Computed values

When the conversion of adsorbed CH$_2$CH and adsorbed oxygen into adsorbed CH$_2$C and adsorbed OH on Mo(321) is calculated with harmonic transition-state theory on optB88-vdW//rev-vdW-DF2 (remark: the same calculation in rev-vdW-DF2 missed its lab check on barriers), the log10 of the forward rate constant in s⁻¹ (200 °C, per site at unit coverages) is 1.4, the log10 of the forward rate constant in s⁻¹ (300 °C, per site at unit coverages) is 3.5, the log10 of the forward rate constant in s⁻¹ (400 °C, per site at unit coverages) is 5.0 and the log10 of the backward rate constant in s⁻¹ (300 °C, per site at unit coverages) is 5.2.
We ran harmonic transition-state theory on rev-vdW-DF2 on the reaction Ru(acac)2(CO)2* + O* → Ru(acac)(CO)2* + CH3C(O)2CHC(CH3)O* on Ru(10-15) (acac: acetylacetonate) (remark: this method missed its lab check on barriers; a much lower path may exist; DFT didn't follow the whole path) and found that its log10 of the forward rate constant in s⁻¹ (200 °C, per site at unit coverages) is -1.6, its log10 of the forward rate constant in s⁻¹ (300 °C, per site at unit coverages) is 0.9, its log10 of the forward rate constant in s⁻¹ (400 °C, per site at unit coverages) is 2.7 and its log10 of the backward rate constant in s⁻¹ (300 °C, per site at unit coverages) is -16.2.